First-principles data

With DFT-HSE06, we obtain for Nb on Si's site in zinc-blende SiGe (F-43m) (an ordered alloy, in its lowest form at each charge) (remark: not checked against measurements) a relaxation volume ΔV_rel of the +1 charge state, Fermi energy at the valence band edge of 1.4 Å³, a relaxation volume at charge +1, Fermi level at the bottom of the conduction band of -1.4 Å³, a rate of change of the formation energy with equibiaxial tensile strain in (001), charge +1, Fermi level at the top of the valence band of -10 meV/%, a strain derivative of the defect formation energy for uniaxial stress along [110] (tensile strain positive), charge state +1, EF at the VBM, minimum over defect orientations of -58 meV/% and a max ∂E_form/∂ε for [110] uniaxial stress, tension positive, maximum taken over orientations, charge state q = +1, εF = VBM of 49 meV/%.

With DD-r2SCAN, we obtain for the Zr_Sc-Zr_Sc associate in cubic scandium oxide (minimum-energy configuration at every charge state) (remark: not checked against measurements) a relaxation volume in charge state 0 of 5.9 Å³, a lower bound over defect orientations of the formation energy change per unit tensile biaxial strain in the (001) plane, defect charge 0 of -88 meV/%, a largest (most positive or least negative) strain derivative of the formation energy among defect orientations, (001) biaxial tension, q = 0 of -69 meV/%, a minimum ∂E_form/∂ε over orientations, uniaxial tension along [110] with lateral relaxation, charge state 0 of -52 meV/% and a maximum ∂E_form/∂ε over orientations, uniaxial tension along [110] with lateral relaxation, charge state 0 of -15 meV/%.

Calculations on the Zr_Al-Zr_Al associate in wurtzite aluminum nitride (P63mc) (minimum-energy configuration at every charge state) with DD-r2SCAN (remark: the spin is unsure; not checked against measurements) yield a relaxation volume in charge state 0 of 18.3 Å³, a slope of the defect formation energy versus biaxial strain in the (001) plane (tensile positive) for charge state 0 of -577 meV/%, a minimum ∂E_form/∂ε over orientations, uniaxial tension along [100] with lateral relaxation, charge state 0 of -207 meV/% and a maximum ∂E_form/∂ε over orientations, uniaxial tension along [100] with lateral relaxation, charge state 0 of -204 meV/%.

With DD-r2SCAN, we obtain for the Y_Al-V_O associate in α-alumina (R-3c) (minimum-energy configuration at every charge state) (remark: not checked against measurements) a relaxation volume ΔV_rel of the +1 charge state, Fermi energy at the valence band edge of 9.4 Å³ and a relaxation volume at charge +1, Fermi level at the bottom of the conduction band of 17.4 Å³.

Calculations on the N_As-V_Ga associate in zinc-blende gallium arsenide (minimum-energy configuration at every charge state) with DFT-r2SCAN yield a relaxation volume ΔV_rel of the -3 charge state, Fermi energy at the valence band edge of -31.6 Å³, a relaxation volume at charge -3, Fermi level at the bottom of the conduction band of -84.8 Å³, a rate of change of the formation energy with equibiaxial tensile strain in (001), charge -3, Fermi level at the top of the valence band of 164 meV/%, a strain derivative of the defect formation energy for uniaxial stress along [110] (tensile strain positive), charge state -3, EF at the VBM, minimum over defect orientations of 55 meV/% and a max ∂E_form/∂ε for [110] uniaxial stress, tension positive, maximum taken over orientations, charge state q = -3, εF = VBM of 106 meV/%.

With DFT-HSE06, we obtain for the La_Zr-Ta_Zr associate in monoclinic zirconia (P21/c) (minimum-energy configuration at every charge state) (remark: not checked against measurements) a relaxation volume in charge state 0 of 9.5 Å³, a slope of the defect formation energy versus biaxial strain in the (001) plane (tensile positive) for charge state 0 of -155 meV/% and a ∂E_form/∂ε for [100] uniaxial loading with free lateral relaxation, tensile strain positive, charge 0 of -55 meV/%.

Calculations on Be on Co's site in Co (Fm-3m) with DFT-PBEsol (remark: the same calculation in RPBE missed its lab check) yield a relaxation volume ΔV_rel of -2.6 Å³, a slope of the defect formation energy versus biaxial strain in the (111) plane (tensile positive) of 57 meV/% and a strain derivative of the defect formation energy under uniaxial tension along [100] of 11 meV/%.

With DFT-HSE06, we obtain for the Sn_Ga-Zn_Ga associate in beta-gallium oxide (C2/m) (minimum-energy configuration at every charge state) (remark: not checked against measurements) a relaxation volume in charge state 0 of 9.8 Å³, a slope of the defect formation energy versus biaxial strain in the (001) plane (tensile positive) for charge state 0 of -160 meV/% and a ∂E_form/∂ε for [100] uniaxial loading with free lateral relaxation, tensile strain positive, charge 0 of -34 meV/%.

With DFT-r2SCAN, we obtain for the point defect Sb_In in cubic indium phosphide (F-43m) (minimum-energy configuration at every charge state) a relaxation volume ΔV_rel of the +2 charge state, Fermi energy at the valence band edge of 6.5 Å³, a relaxation volume at charge +2, Fermi level at the bottom of the conduction band of 33.9 Å³, a rate of change of the formation energy with equibiaxial tensile strain in (001), charge +2, Fermi level at the top of the valence band of -25 meV/% and a dE^f/dε under [110] uniaxial tension, charge state +2, EF = EV of -13 meV/%.

Calculations on the Be_Si-Be_Si associate in 4H-silicon carbide (minimum-energy configuration at every charge state) with DD-r2SCAN (remark: not checked against measurements) yield a relaxation volume ΔV_rel of the -1 charge state, Fermi energy at the valence band edge of 0.1 Å³, a relaxation volume at charge -1, Fermi level at the bottom of the conduction band of -0.4 Å³, a rate of change of the formation energy with equibiaxial tensile strain in (001), charge -1, Fermi level at the top of the valence band of 69 meV/%, a strain derivative of the defect formation energy for uniaxial stress along [100] (tensile strain positive), charge state -1, EF at the VBM, minimum over defect orientations of 10 meV/% and a max ∂E_form/∂ε for [100] uniaxial stress, tension positive, maximum taken over orientations, charge state q = -1, εF = VBM of 55 meV/%.

With DFT-r2SCAN, we obtain for C on O's site next to interstitial Cu in α-quartz SiO2 (P3221) (in its lowest form at each charge) (remark: not checked against measurements) a relaxation volume ΔV_rel of the -1 charge state, Fermi energy at the valence band edge of 26.3 Å³, a relaxation volume at charge -1, Fermi level at the bottom of the conduction band of 11.3 Å³, a rate of change of the formation energy with equibiaxial tensile strain in (001), charge -1, Fermi level at the top of the valence band of -96 meV/%, a strain derivative of the defect formation energy for uniaxial stress along [100] (tensile strain positive), charge state -1, EF at the VBM, minimum over defect orientations of -55 meV/% and a max ∂E_form/∂ε for [100] uniaxial stress, tension positive, maximum taken over orientations, charge state q = -1, εF = VBM of -29 meV/%.

With DFT-r2SCAN, we obtain for the Cu_Zn-S_O associate in zincite (zinc oxide) (minimum-energy configuration at every charge state) (remark: not checked against measurements) a relaxation volume in charge state 0 of 10.9 Å³, a slope of the defect formation energy versus biaxial strain in the (001) plane (tensile positive) for charge state 0 of -118 meV/%, a minimum ∂E_form/∂ε over orientations, uniaxial tension along [100] with lateral relaxation, charge state 0 of -54 meV/% and a maximum ∂E_form/∂ε over orientations, uniaxial tension along [100] with lateral relaxation, charge state 0 of -19 meV/%.

Calculations on I trapped at a vacancy in W (Pm-3n) (the lowest of the inequivalent W sites, I next to 14 W) with DFT-r2SCAN (remark: rough, from a coarse k-mesh) yield a relaxation volume ΔV_rel of 4.1 Å³.

With DFT-HSE06, we obtain for the point defect Br_i in rutile germanium dioxide (P42/mnm) (in the lowest-energy configuration along its migration path) (remark: not checked against measurements) a relaxation volume ΔV_rel of the +1 charge state, Fermi energy at the valence band edge of 25.5 Å³ and a relaxation volume at charge +1, Fermi level at the bottom of the conduction band of 34.0 Å³.

Calculations on the Ga_Mg-Sc_Mg associate in rock-salt magnesium oxide (minimum-energy configuration at every charge state) with DFT-HSE06 (remark: not checked against measurements) yield a relaxation volume in charge state 0 of 15.1 Å³, a lower bound over defect orientations of the formation energy change per unit tensile biaxial strain in the (001) plane, defect charge 0 of -215 meV/%, a largest (most positive or least negative) strain derivative of the formation energy among defect orientations, (001) biaxial tension, q = 0 of -210 meV/%, a minimum ∂E_form/∂ε over orientations, uniaxial tension along [110] with lateral relaxation, charge state 0 of -145 meV/% and a maximum ∂E_form/∂ε over orientations, uniaxial tension along [110] with lateral relaxation, charge state 0 of -55 meV/%.

Calculations on the N_O-N_O associate in ordered Hf0.5Zr0.5O2 (Pc) (ordered alloy, lowest-energy configuration for each charge state) with DFT-r2SCAN (remark: the spin is unsure; not checked against measurements) yield a relaxation volume ΔV_rel of the +2 charge state, Fermi energy at the valence band edge of 7.9 Å³, a relaxation volume at charge +2, Fermi level at the bottom of the conduction band of 12.0 Å³, a rate of change of the formation energy with equibiaxial tensile strain in (001), charge +2, Fermi level at the top of the valence band of -112 meV/% and a dE^f/dε under [100] uniaxial tension, charge state +2, EF = EV of -31 meV/%.

Calculations on Co on Ga's site in zinc-blende GaSb (F-43m) (in its lowest form at each charge) with DD-r2SCAN (remark: not checked against measurements) yield a relaxation volume ΔV_rel of the -1 charge state, Fermi energy at the valence band edge of -6.0 Å³, a relaxation volume at charge -1, Fermi level at the bottom of the conduction band of -29.3 Å³, a rate of change of the formation energy with equibiaxial tensile strain in (001), charge -1, Fermi level at the top of the valence band of 24 meV/% and a dE^f/dε under [110] uniaxial tension, charge state -1, EF = EV of 12 meV/%.

Calculations on the Si_Ga-Zn_Ga associate in zinc-blende gallium phosphide (minimum-energy configuration at every charge state) with DFT-HSE06 (remark: not checked against measurements) yield a relaxation volume in charge state 0 of -4.6 Å³, a lower bound over defect orientations of the formation energy change per unit tensile biaxial strain in the (001) plane, defect charge 0 of 25 meV/%, a largest (most positive or least negative) strain derivative of the formation energy among defect orientations, (001) biaxial tension, q = 0 of 31 meV/%, a minimum ∂E_form/∂ε over orientations, uniaxial tension along [110] with lateral relaxation, charge state 0 of 12 meV/% and a maximum ∂E_form/∂ε over orientations, uniaxial tension along [110] with lateral relaxation, charge state 0 of 15 meV/%.

With HSEsol, we obtain for F on O's site next to Y on Hf's site in monoclinic HfO2 (P21/c) (in its lowest form at each charge) (remark: not checked against measurements) a relaxation volume ΔV_rel of the +1 charge state, Fermi energy at the valence band edge of 4.9 Å³ and a relaxation volume at charge +1, Fermi level at the bottom of the conduction band of 6.7 Å³.

With DFT-r2SCAN, we obtain for the V_Ti–He complex in AlTiN2 (I41/amd) (He coordinated to 6 N, one Al atom shifted from its own site onto the Ti sublattice) (remark: rough, from a coarse k-mesh) a relaxation volume ΔV_rel of -1.6 Å³.

Calculations on the Cd_Ga-V_N associate in wurtzite gallium nitride (P63mc) (minimum-energy configuration at every charge state) with DFT-HSE06 (remark: not checked against measurements) yield a relaxation volume in charge state 0 of 3.0 Å³, a slope of the defect formation energy versus biaxial strain in the (001) plane (tensile positive) for charge state 0 of -38 meV/%, a minimum ∂E_form/∂ε over orientations, uniaxial tension along [100] with lateral relaxation, charge state 0 of -32 meV/% and a maximum ∂E_form/∂ε over orientations, uniaxial tension along [100] with lateral relaxation, charge state 0 of -3 meV/%.

With DFT-HSE06, we obtain for interstitial In in rhombohedral LaAlO3 (R-3c) (in the lowest form on its migration path) (remark: rough, as the host's stress is far from linear; depends on the cell's size; a rival form or path lies close; not checked against measurements) a relaxation volume ΔV_rel of the +1 charge state, Fermi energy at the valence band edge of 31.8 Å³ and a relaxation volume at charge +1, Fermi level at the bottom of the conduction band of 30.4 Å³.

Calculations on the V_Ru–O complex in TiRu (Pm-3m) (O with 1 Ru and 4 Ti neighbors) with DFT-r2SCAN (remark: rough, from a coarse k-mesh) yield a relaxation volume ΔV_rel of -0.5 Å³.

With DFT-HSE06, we obtain for the point defect Bi_Sn in rutile tin dioxide (P42/mnm) (minimum-energy configuration at every charge state) (remark: not checked against measurements) a relaxation volume ΔV_rel of the -1 charge state, Fermi energy at the valence band edge of 15.3 Å³, a relaxation volume at charge -1, Fermi level at the bottom of the conduction band of 6.5 Å³, a rate of change of the formation energy with equibiaxial tensile strain in (001), charge -1, Fermi level at the top of the valence band of -202 meV/% and a dE^f/dε under [100] uniaxial tension, charge state -1, EF = EV of -42 meV/%.